DFT results

r2SCAN run on CuBeGaSe₃ (No. 8) finished: bulk-to-shear modulus ratio = 1.89, longitudinal elastic wave velocity (v_l) = 4.87 km/s, speed of sound (transverse waves) = 2.71 km/s, average sound speed v_avg = 3.02 km/s, characteristic Debye temperature Θ = 330 K, minimum phonon thermal conductivity = 0.77 W/(m·K)